Calculated properties

compound	system	method	remark	electric quadrupole coupling constant C_Q of the O-17 nucleus [MHz]	asymmetry parameter η of the electric field gradient tensor
low-density amorphous InGaZnO₄ (5.53 g/cm³)	O atom (neighbours Ga at 1.85 Å (which has 3 O), Zn at 1.94 Å (4 O), In at 2.12 Å (6 O); 2.89 Å from the defect) at an O vacancy (charge 0; the missing O was bonded to 1 In, 1 Ga and 1 Zn; nearest metals Ga at 1.6 Å, In at 1.8 Å, Zn at 1.9 Å, Zn at 3.1 Å and Zn at 3.1 Å)	LAK on r²SCAN geometries	such values missed their lab check; a learned potential made the glass; includes a lasting rearrangement of the glass; the sign means little, as η is near 1	4.09	0.86